Simulation summary

compound	space group	case	theory	remark	activation energy for Ti-vacancy-mediated diffusion at equilibrium under Ti-rich conditions, referenced to the most stable site [eV]	activation energy for Ti-vacancy-mediated diffusion at equilibrium under N-rich conditions, referenced to the most stable site [eV]
Ti2N	P42/mnm	dissolved Fe, rich limits set by the pure elements or spontaneous vacancies, ignoring other compounds	PBEsol on r2SCAN geometries	the same calculation in r2SCAN missed its lab check	6.16	3.75